Computed values

| Crystal | Symmetry | System | Functional | Remark | Result |
|---|---|---|---|---|---|
| orthorhombic ordered Zr0.75Ti0.25Se2 | #71 | - | DFT (PBEsol) | - | total-energy difference E − E(ordered Cmmm) 1.131 meV/atom |
| tetragonal SrZnBiF | #129 | +0.5% equibiaxial strain in (001) | SevenNet-l3i5 (machine-learned potential) | - | energy relative to the unstrained structure 0.247 meV/atom; mean biaxial stress (tension positive) 0.326 GPa |
| trigonal Pb6SSe4Te | #156 | +2.4% equibiaxial strain in (0001) | SevenNet-0 (machine-learned potential) | - | mean atomic volume 31.0 Å³/atom |
| AuCu3-type PuAl3 | - | - | DFT (PBEsol) | not the ground state | average DOS within approximately ±0.2 eV of the Fermi level 1.949 states/eV per atom; avg. Fermi velocity vF 1.458 10⁵ m/s; spin polarisation in the vicinity of the Fermi level 72.29 %; shear modulus (VRH average) 63.20 GPa; polycrystalline Young's modulus (Hill) 151.9 GPa; stiffness matrix element C11 153.1 GPa |
| monoclinic Ti2WMoC4 | #12 | - | r2SCAN meta-GGA | - | average distance from the W site to its 6 nearest neighbors 2.165 Å |
| tetragonal HfWO4 | #113 | - | PET-OMat-S (machine-learned potential) | doubtful: it relaxed to a cell whose proportions differ from the given one's by over 8%; without LO-TO splitting | highest optical phonon frequency at Γ 747 cm-1 |
| trigonal SrAg2Te2 | #164 | - | HSE06 hybrid DFT | doubtful: the cell is unstable against strain in DFT | shear modulus (VRH average) 9.55 GPa; polycrystalline Young's modulus (Hill) 26.60 GPa; stiffness matrix element C11 67.24 GPa; stiffness matrix element C12 29.73 GPa; stiffness matrix element C13 27.89 GPa; stiffness matrix element C33 64.80 GPa |
| monoclinic AgTaO3 | #12 | external pressure of 6 GPa | r2SCAN meta-GGA | doubtful | harmonic mean of the directional hole effective masses 1.641 m_e |